Calculated properties

When p-type carriers in rhombohedral Sr6YSc(BO3)6 in R-3 is calculated with r2SCAN with spin–orbit coupling (remark: The holes are so heavy that they may hop rather than move in bands, which the calculation assumes), the maximum PF/τ at 300 K is 8.2 ×10¹⁰ W/(m K² s), the maximum PF/τ at 600 K is 8.0 ×10¹⁰ W/(m K² s) and the maximum PF/τ at 900 K is 7.4 ×10¹⁰ W/(m K² s).